crystal & symmetry & functional & result \\
\hline
N3 V1 Zr2 & Immm & r2SCAN meta-GGA & average DOS within approximately ±0.2 eV of the Fermi level 0.342 states/eV per atom; spin polarization near the Fermi level 30.27 %; largest atomic spin magnetic moment 1.942 μB \\
Fe1 Ru3 & Pmm2 & MACE-MPA-0 (machine-learned potential) & isotropic shear modulus μ (Hill approximation) 151.8 GPa; isotropic Young's modulus in the Voigt–Reuss–Hill (VRH) scheme 378.3 GPa; ν (Hill average) 0.246; longitudinal sound speed in the polycrystalline material 6.334 km/s; polycrystalline shear wave velocity 3.677 km/s; θ_D from elastic constants 513.1 K \\